We ran DFT-r2SCAN on the (10-14) surface of calcite CaCO3 [R-3c] (ending in O over CaCO) and found that its calculated surface electronic gap is 5.33 eV. We ran DFT-r2SCAN on HfSi2O6(110) surface [No. 15] (top layer O, then HfO) and found that its calculated surface electronic gap is 5.41 eV. We ran DFT-r2SCAN on the (01-12) surface of ZnRhF6 [R-3] (ending in F over 2 F) and found that its calculated surface electronic gap is 0.35 eV. We ran DFT-r2SCAN on the (110) surface of clinopyroxene ZnSiO3 [C2/c] (ending in O (out of SiO2) over SiO (out of SiO2) and O) and found that its calculated surface electronic gap is 3.27 eV. We ran DFT-r2SCAN on La2SiO4Se(001) surface [No. 57] (top layer half a plane of LaSe, then O) and found that its calculated surface electronic gap is 2.74 eV. When the (101) surface of ZnIn2SnP4 [I-42m] (ending in half a plane of Zn over P) is calculated with DFT-r2SCAN, the calculated surface electronic gap is 0.72 eV. When ordered CuIn0.5Ga0.5Te2(001) surface [No. 121] (top layer half a plane of Cu, then 2 Te) is calculated with r²SCAN+rVV10, the calculated surface electronic gap is 0.29 eV. We ran DFT-r2SCAN on strontium pyrovanadate(100) surface [No. 2] (top layer O, then O and O) and found that its calculated surface electronic gap is 3.06 eV. We ran DFT-r2SCAN on lanthanum pentaphosphide(010) surface [No. 11] (top layer 2 P, then P) and found that its calculated surface electronic gap is 0.31 eV. We ran DFT-r2SCAN on alpha-PbO2-type zinc fluoride(011) surface (top layer F, then Zn) and found that its calculated surface electronic gap is 4.43 eV. When the (130) surface of In2Te2S [Imm2] (ending in In over Te) is calculated with r²SCAN+rVV10, the calculated surface electronic gap is 1.10 eV. We ran r²SCAN+rVV10 on the (001) surface of CuSb6O8(SO4)2 [P-1] (ending in O over O and S) and found that its calculated surface electronic gap is 1.36 eV. We ran r²SCAN+U on V2MgO5(001) surface [No. 63] (top layer O, then V) and found that its calculated surface electronic gap is 1.98 eV. We ran DFT-r2SCAN on MgBF5(010) surface [No. 15] (top layer 2 F, then B) and found that its calculated surface electronic gap is 7.76 eV. When the (100) surface of CaPdF4 [I4/mcm] (ending in 2 F over CaPd) is calculated with DFT-r2SCAN, the calculated surface electronic gap is 1.48 eV. We ran r²SCAN+rVV10 on the (001) surface of Ag2CdSiTe4 [I-42m] (ending in half a plane of Ag over 2 Te) and found that its calculated surface electronic gap is 0.66 eV.